Computed values

Formula	Symmetry	Case	Method	Remark	Total magnetic moment per atom [μB/atom]
tetragonal MnNi2Pd2Cu3	P4/mmm	superlattice with 2/2 periodicity	DFT (PBEsol)	not the ground state	0.51
tetragonal Fe3Co4Cu	P4/mmm	-	MS-B86bl	-	1.88
orthorhombic CoNiFe2	Imm2	-	DFT-LDA	-	1.55
Zr2Mn2Zn6CuHg	R3m	1 + 1 superlattice	DFT (PBEsol)	-	0.25